crystal  system  method  remark  ρ [g/cm3]  effective polar phonon wavenumber [cm-1]
polar orthorhombic (Pca21) Hf0.5Zr0.5O2 with Y on 9.38% of the cation sites and V on 9.38% of the cation sites  zero external stress, random alloy modelled by one Hf13Zr13Y3V3O64 SQS  r2SCAN+rVV10  the polar phase is strongly distorted  7.528  251